- low-density a-InGaZnO4 (ρ = 5.53 g/cm³), In atom (neighbours O at 2.01, 2.11, 2.16, 2.17 and 2.22 Å; nearest metal Ga at 2.93 Å; 5.87 Å from the defect) at an O vacancy holding one H (charge 0; as H on metal; the missing O was bonded to 1 In, 1 Ga and 1 Zn; nearest metals Ga at 1.7 Å, Zn at 2.2 Å, In at 2.3 Å, Ga at 2.8 Å and Ga at 3.3 Å): HSE06 on r²SCAN geometries (remark: a learned potential made the glass; it may ionize in a larger cell; this form is never the stable one in HSE06) s-orbital spin population in the atom's PAW sphere 0.006 electrons, α minus β p-electron population in the atom's PAW sphere 0.002 electrons, d-projected spin population within the atomic PAW sphere 0.001 electrons